Calculated properties

| Crystal | System | Functional | Remark | Result |
|---|---|---|---|---|
| a free-standing (100) film of 6 cation layers cut from polar orthorhombic (Pca21) ZrO2 | polar axis c, with 2 × (O replaced by NH) on each face per 26 Å² cell | r2SCAN on r2SCAN+rVV10 geometries | not checked against measurements; sensitive to the arrangement of H | abs. face-to-face vacuum-level offset 0.00 eV |
| unsupported (-111) nanosheet comprising 5 cationic layers of m-HfO2 (P21/c) | adsorbate density 6 H2O/44 Å² on each face | r2SCAN+rVV10 | not checked against measurements; some molecules are loosely bound and turn easily; sensitive to the arrangement of H | abs. face-to-face vacuum-level offset 0.01 eV; ionization energy shift with respect to the bare film (referenced to the bulk band edge, average of both faces) -1.55 eV |